Task: estimate the DFT-LDA result for monolayer NbOI₂ in the NbOI₂-type structure (at +4% strain along the metal-oxygen chain axis with the other axis held, in a form with no polar shift, on the polar form's lattice) (remark: not checked against measurements).
Answer: energy relative to the polar form 150.98 meV per 8-atom cell